DFT results

At the rVV10 level, C6H8O4 [P1] (at 2 GPa) shows a hole conductivity effective mass (directional harmonic mean) of 3.998 m0.
According to r2SCAN, BaSb3 [P2_1/c, monoclinic] has a hole conductivity effective mass (directional harmonic mean) of 0.434 m0 and a 50th-percentile optical transition energy of 2.412 eV.
According to r²SCAN+D4+SOC, C12H8AuN5O3 [C2] (-0.75% biaxial strain in the (001) plane) (remark: doubtful) has a hole conductivity effective mass (directional harmonic mean) of 2.173 m0.
At the OFR2 level, gallium antimonate [C2/m, monoclinic] (remark: doubtful) shows a hole conductivity effective mass (directional harmonic mean) of 6.207 m0.
According to r²SCAN+D3(BJ), C10H12O8 [P-1, triclinic] (at 3 GPa) has a hole conductivity effective mass (directional harmonic mean) of 3.693 m0.
According to r²SCAN+rVV10, lead(IV) sulfide [P6_3mc, hexagonal] (remark: doubtful: the gap is so narrow that the bands may be inverted) has a hole conductivity effective mass (directional harmonic mean) of 1.004 m0.
At the LDA level, ordered PbMg0.5Zn0.5Se2 [Pm, monoclinic] shows a hole conductivity effective mass (directional harmonic mean) of 0.638 m0.
At the r²SCAN-L level, Na2YBiTe4 [P2/m] shows a hole conductivity effective mass (directional harmonic mean) of 0.421 m0.
At the PBEsol level, FrMnBi [P4/nmm, tetragonal] shows a hole conductivity effective mass (directional harmonic mean) of 0.727 m0, a GH of 10.36 GPa, a polycrystalline Young's modulus (Hill) of 24.96 GPa, a maximum spin magnetic moment on a single atom of 3.898 μB and an orbital magnetic moment of the most magnetic element of 0.103 μB.
At the GLLB-SC level, ordered Si0.5Ge0.5 [P3m1, trigonal] shows a hole conductivity effective mass (directional harmonic mean) of 0.203 m0.
At the r2SCAN level, SnSc2Se2Te2 [C2] (C2 order) shows a hole conductivity effective mass (directional harmonic mean) of 0.343 m0 and a total energy with respect to the Imm2-ordered phase of -9.581 meV/atom.
According to PBEsol, post-perovskite alumina (at 4.5 GPa) has a hole conductivity effective mass (directional harmonic mean) of 1.040 m0.
According to PBEsol, Sc2GeO5 [C2/c, monoclinic] (ε_[010] = +2%, uniaxial) (remark: doubtful) has a hole conductivity effective mass (directional harmonic mean) of 2.647 m0.
According to mBJ, CaZrN2O8 [P-3, trigonal] has a hole conductivity effective mass (directional harmonic mean) of 2.136 m0.
According to HSE06+D3, C6H16O4P2 [P-1, triclinic] (at 2 GPa) (remark: doubtful) has a hole conductivity effective mass (directional harmonic mean) of 1.316 m0.
According to PBEsol, SrHSeBr [P63mc] has a hole conductivity effective mass (directional harmonic mean) of 1.234 m0, a GH of 3.45 GPa, a polycrystalline Young's modulus (Hill) of 9.77 GPa, a C11 of 26.18 GPa and a C12 of 25.43 GPa.
At the PBEsol level, ordered In0.125Ga0.375Al0.5As [R3m, rhombohedral] shows a hole conductivity effective mass (directional harmonic mean) of 0.215 m0.
According to PBEsol, ordered Hf0.5Ti0.5O2 [P-4m2, tetragonal] (using the HfSnO4 cell parameters) has a hole conductivity effective mass (directional harmonic mean) of 1.515 m0.
At the SCAN level, ordered SrSe0.5Te0.5 [P4/nmm, tetragonal] shows a hole conductivity effective mass (directional harmonic mean) of 0.693 m0.
At the r2SCAN level, ilmenite-type calcium stannate ((0001)-plane biaxial strain: -1.5%) (remark: doubtful) shows a hole conductivity effective mass (directional harmonic mean) of 2.486 m0.
At the LAK level, gallium dibromide [C2/m, monoclinic] (at 6 GPa) shows a hole conductivity effective mass (directional harmonic mean) of 0.689 m0 and a 50th-percentile optical transition energy of 7.596 eV.
According to rVV10, C20F18 [C2, monoclinic] has a hole conductivity effective mass (directional harmonic mean) of 5.515 m0, a GH of 6.32 GPa, a polycrystalline Young's modulus (Hill) of 16.47 GPa and a VRH Poisson's ratio of 0.303.
According to MGGAC, SnTiBr6 [Fm-3m, cubic] has a hole conductivity effective mass (directional harmonic mean) of 0.304 m0 and a 50th-percentile optical transition energy of 3.062 eV.
According to rVV10, C10H16N2O2 [P-1, triclinic] (at 1 GPa) (remark: doubtful) has a hole conductivity effective mass (directional harmonic mean) of 4.679 m0.